Simulation summary

When Zr4CN in Imma is calculated with r2SCAN, the crystallographic density Dx is 6.42 g cm⁻³, the E_compound − E_competing phases is 41 meV per atom, the cohesion energy is 6.88 eV per atom and the total DOS at the Fermi energy is 0.41 per eV per atom.